Simulation summary

With a collision-limit estimate on CCSD(T)//PBE0-D3(BJ), we obtain for the gas-phase reaction Al(OH) → Al + OH (remark: not checked against measurements) a log10 of the upper limit to the high-pressure-limit rate constant (s⁻¹) at 200 °C of -43.7, a log10 of the upper limit to the high-pressure-limit rate constant (s⁻¹) at 300 °C of -33.3 and a log10 of the upper limit to the high-pressure-limit rate constant (s⁻¹) at 400 °C of -26.0.